We ran DFT-PBEsol on a neutral H interstitial in Ba2GeNAs in P21/m (40-atom cell) and found that its computed gap between filled and empty levels is 0.000 eV.
When the (11-20) surface of Al4P2AsSb in P3m1 (10.0 Å film) is calculated with DFT (r2SCAN), the ionization energy is 5.2 eV.